DFT results

PBE+D3(BJ) gives β-TiCl3 [P63/mcm] (remark: doubtful) a density of states within about 0.2 eV of the Fermi level of 0.587 states/eV per atom and a spin polarisation near the Fermi level of 65.93 %.
r2SCAN+D3(BJ) gives VSnS2Se2 [P3m1] (+0.8% biaxial strain in the (0001) plane) a density of states within about 0.2 eV of the Fermi level of 0.339 states/eV per atom, a spin polarisation near the Fermi level of 77.70 %, a largest spin moment on one atom of 1.411 μB, an energy relative to the unstrained cell of 1.139 meV/atom and a mean in-plane stress, positive in tension of 1.047 GPa.
LDA+SOC gives rock-salt LaSb [Fm-3m] a density of states within about 0.2 eV of the Fermi level of 0.162 states/eV per atom and a mean Fermi velocity of 4.451 10⁵ m/s.
DFT (PBE) gives ordered CdS0.5Se0.25Te0.25 [Pmmm] a density of states within about 0.2 eV of the Fermi level of 0.161 states/eV per atom.
DFT (PBEsol) predicts that W3GeSi5 [Cm] (-2% biaxial strain in the (010) plane) (remark: doubtful) has a density of states within about 0.2 eV of the Fermi level of 0.088 states/eV per atom.
DFT (PBE) predicts that Ca2Sn2Se3Te3 [Cm] has a density of states within about 0.2 eV of the Fermi level of 0.190 states/eV per atom.
DFT (PBEsol) predicts that α-Ti has a density of states within about 0.2 eV of the Fermi level of 1.066 states/eV per atom and a mean Fermi velocity of 2.748 10⁵ m/s.
DFT (PBE) gives Sn3SiGe4 [Amm2] (-0.8% uniaxial strain along [001]) a density of states within about 0.2 eV of the Fermi level of 0.093 states/eV per atom, an energy relative to the unstrained cell of 0.341 meV/atom and a uniaxial stress, positive in tension of -0.473 GPa.